Simulation summary

CaHe2SnF6 [Fm-3m, #225] by PET-MAD-S 1.6 (machine-learned potential) → longitudinal speed of sound in a polycrystal 5.236 km/s, transverse speed of sound in a polycrystal 2.661 km/s, elastic Debye temperature 358.0 K
Mn3Ru [Pm-3m] by PET-OMat-S (machine-learned potential) → longitudinal speed of sound in a polycrystal 4.982 km/s, transverse speed of sound in a polycrystal 2.732 km/s, elastic Debye temperature 393.5 K
MgCdHg2S4 (magnesium cadmium mercury sulfide) [Pm, #6] by SOGGA11 → longitudinal speed of sound in a polycrystal 3.579 km/s, transverse speed of sound in a polycrystal 1.892 km/s, elastic Debye temperature 209.0 K
Sr6Te3S2Se [C2, #5] by DFT-PBEsol → longitudinal speed of sound in a polycrystal 4.066 km/s, transverse speed of sound in a polycrystal 2.381 km/s, elastic Debye temperature 248.1 K
Nb-Co compound Nb3Co [Pm-3n, #223] by DFT-r2SCAN → longitudinal speed of sound in a polycrystal 6.087 km/s, transverse speed of sound in a polycrystal 3.203 km/s, elastic Debye temperature 421.9 K
Hf-Zr-Rh-Ga compound HfZr2Rh6Ga3 [Immm, #71] by DFT-PBEsol → longitudinal speed of sound in a polycrystal 5.320 km/s, transverse speed of sound in a polycrystal 2.663 km/s, elastic Debye temperature 359.1 K
Cu3PSe4 [P-43m] by SevenNet-l3i5 (machine-learned potential) → longitudinal speed of sound in a polycrystal 4.043 km/s, transverse speed of sound in a polycrystal 1.751 km/s, elastic Debye temperature 213.4 K
TaNbWC2 (tantalum niobium tungsten carbide) [P2/m, #10] by DFT-PBEsol → longitudinal speed of sound in a polycrystal 6.177 km/s, transverse speed of sound in a polycrystal 3.370 km/s, elastic Debye temperature 486.6 K